Calculated properties

r²SCAN run on Sr2ZrTiO6 (I4/m, #87), neutral Sr vacancy defect (VSr), 40-atom supercell, referenced to the pure elements finished: E_form = 9.56 eV
r²SCAN run on alpha-Na2MgPb, neutral Pb vacancy defect (VPb), 32-atom supercell, referenced to the pure elements finished: E_form = 2.63 eV